crystal & symmetry & case & method & remark & height of the crossing point above the initial-state minimum in the configuration coordinate diagram, hole capture at q = 0 [eV] & ΔE$_b$ for h⁺ capture (Marcus), initial charge state 0 [eV] \\
\hline
monoclinic HfO2 & P21/c & Na on Hf's site, net spin 2 μB at charge +1 and 1 μB at charge 0 & HSE & the same atoms are lower as another defect; the host also self-traps holes; from an extrapolated curve; such barriers missed their lab check, and real ones can be far lower & 0.10 & 0.11 \\